| Crystal | System | Method | Remark | Energy relative to N on the surface [eV] |
|---|---|---|---|---|
| subsurface N_i in ScSi(010) (Sc termination) | axis convention c < a < b, Γ_N = 1.7 nm⁻², preferred site 0–2.15 Å deep | BEEF-vdW on rescaled rev-vdW-DF2 geometries | the same calculation in rev-vdW-DF2 missed its lab check on pure metals; reference state: run without spin, though it may be magnetic | 0.48 |